{"formula": "Cd2GeSiAs2P2", "sg": "C2", "xc": "PBE0", "calculated band gap [eV]": 2.19}
{"formula": "ordered GeSe0.5S0.25Te0.25", "sg": "Cmmm, #65", "xc": "DFT (r2SCAN)", "volume [Å³/atom]": 22.6}
{"formula": "Sc6NiRu2Ir3", "sg": "C2/m", "case": "+3% uniaxial strain along [010]", "xc": "DFT (r2SCAN)", "density of states within about 0.4 eV of the Fermi energy [states/eV per atom]": 0.339, "strain energy E_s [meV per atom]": 9.551, "longitudinal stress in uniaxial tension (+) or compression (−) [GPa]": 6.137}
{"formula": "TlZnF3", "sg": "Pm-3m, #221", "xc": "DFT (LDA)", "heat of formation [eV atom⁻¹]": -2.38}